We ran ωB97X-D3(BJ) on the gas-phase oxidative addition Rh(Me-amd)(CO)2 + N2H4 → Rh(Me-amd)(NH2)2(CO)2 (Me-amd: N,N'-dimethylacetamidinate) and found that its Hirshfeld charge of Rh in the first reactant is 0.22 e, its reacting N–N bond distance in reactant 2 is 1.42 Å, its second-reactant N–N Mayer bond order for the bond that reacts is 1.08 and its Hirshfeld atomic charge of N at the reaction center in reactant 2 is -0.23 e.
We ran ωB97X-D3(BJ) on the gas-phase oxidative addition Rh(EtCp)(CO) + HI → RhH(EtCp)I(CO) and found that its Hirshfeld charge of Rh in the first reactant is 0.21 e, its separation between the I and H atoms of the second reactant's reacting bond is 1.61 Å, its Mayer bond order in reactant 2 of the I–H bond involved in the reaction is 0.99 and its Hirshfeld charge of the iodine atom in the second reactant is -0.06 e.
We ran ωB97X-D3(BJ) on the formation of RhH(O)(PF3)3 and N2 from RhH(PF3)3 and N2O by gas-phase O-atom transfer and found that its Hirshfeld charge of Rh in the first reactant is -0.06 e, its separation between the N and O atoms of the second reactant's reacting bond is 1.18 Å, its Mayer bond order in reactant 2 of the N–O bond involved in the reaction is 1.74 and its Hirshfeld atomic charge of N at the reaction center in reactant 2 is 0.22 e.